At the r²SCAN+rVV10 level, amorphous Te50Ge33Si17 (remark: a learned potential made the glass) shows a mass density of 4.893 g/cm^3, an E-modulus of 27.9 GPa, an average coordination number Z of 3.00, an average bond length d_avg of 2.592 Å and an energy of formation of 0.0653 eV atom⁻¹.

At the r2SCAN level, amorphous Fe81B14Ta5 (remark: a learned potential made the glass) shows a mass density of 8.175 g/cm^3, an average coordination number Z of 12.3, an average bond length d_avg of 2.536 Å and an energy of formation of 0.0607 eV atom⁻¹.

At the r²SCAN with HSE06's shift level, amorphous Hf0.61La0.39O1.6N0.14 (remark: a learned potential made the glass) shows a computed Tauc gap of 4.36 eV and a refractive index at 633 nm of 2.112.

According to r²SCAN with HSE06's shift, amorphous Si72B28 oxynitride with 36% N (remark: a learned potential made the glass) has a computed Tauc gap of 5.33 eV and a refractive index at 633 nm of 1.655.

At the r²SCAN+rVV10 level, amorphous Si65H35 at 2.253 g/cm³ (remark: a learned potential made the glass) shows an E-modulus of 93.4 GPa, an average coordination number Z of 4.01, an average bond length d_avg of 2.310 Å, an energy of formation of 0.240 eV atom⁻¹ and a pressure of 7.3 GPa.

At the r2SCAN level, amorphous SiO2-La2O3-Al2O3 (molar ratio 81.7:12.4:5.9) (remark: a learned potential made the glass) shows a low-frequency dielectric constant of 7.95.

At the r²SCAN+rVV10 level, amorphous Ge50Sb20Se30 (remark: a learned potential made the glass) shows a mass density of 5.214 g/cm^3, an E-modulus of 41.8 GPa, an average coordination number Z of 3.24, an average bond length d_avg of 2.553 Å and an energy of formation of 0.000598 eV atom⁻¹.

According to r²SCAN with HSE06's shift, amorphous HfO1.13N0.58 (remark: a learned potential made the glass) has a computed Tauc gap of 3.55 eV and a refractive index at 633 nm of 2.385.

At the r2SCAN level, amorphous Ge15Si15Te57Se13 (remark: a learned potential made the glass) shows a low-frequency dielectric constant of 14.1.

According to r2SCAN, amorphous Fe60Co30B10 (remark: a learned potential made the glass) has a mass density of 7.825 g/cm^3, an average coordination number Z of 12.5, an average bond length d_avg of 2.518 Å and an energy of formation of 0.0528 eV atom⁻¹.

At the r²SCAN+rVV10 level, amorphous Hf0.71Lu0.29O1.52N0.23 (remark: a learned potential made the glass) shows a mass density of 9.479 g/cm^3, an E-modulus of 136 GPa, an average cation coordination number of 6.06, an average bond length d_avg of 2.149 Å and an energy of formation of -3.45 eV atom⁻¹.

According to r2SCAN, amorphous Te57Si19S14Ge10 (remark: a learned potential made the glass) has a low-frequency dielectric constant of 14.6.

According to r2SCAN, amorphous SiO2-Al2O3-ZrO2 (molar ratio 66.7:19:14.3) (remark: a learned potential made the glass) has a low-frequency dielectric constant of 6.03.

According to r²SCAN+rVV10, amorphous Te82Se13Sb5 (remark: a learned potential made the glass) has a mass density of 5.622 g/cm^3, an E-modulus of 18.2 GPa, an average coordination number Z of 2.26, an average bond length d_avg of 2.793 Å and an energy of formation of 0.0929 eV atom⁻¹.

At the r²SCAN with HSE06's shift level, amorphous ZnO-WO3-SiO2 (molar ratio 66:20:14) (remark: a learned potential made the glass) shows a refractive index at 633 nm of 1.891.

At the r²SCAN with HSE06's shift level, amorphous Sb50As20Te18S12 (remark: a learned potential made the glass; this method failed a lab check: Tauc gap, between like materials) shows a computed Tauc gap of 0.317 eV.